Calculated properties

Calculations on the neutral Li interstitial in hexagonal Zn2Sr2Sb2O in P63/mmc (42-atom cell, from the pure elements) with r²SCAN yield a formation energy of 0.2 eV.

With r2SCAN+SOC, we obtain for a neutral Ge-on-Sn antisite (4-fold site) in tetragonal ordered LaIr2Sn1.5Ge0.5 in P-4m2 (30-atom cell) a density of states within about 0.4 eV of the Fermi level of 0.523 states/eV per atom.

With r²SCAN, we obtain for S substituting for O in K5PtAuO2 in P4/mmm (12.5% S) a lattice constant a of 5.372 Å, a lattice constant c of 9.275 Å, a mean distance from the doped site to its nearest neighbour of 2.284 Å and a change in volume per atom of 5.330 %.

With r²SCAN, we obtain for CaYLi2Pb2 in C2/m a calculated band gap of 0.0 eV.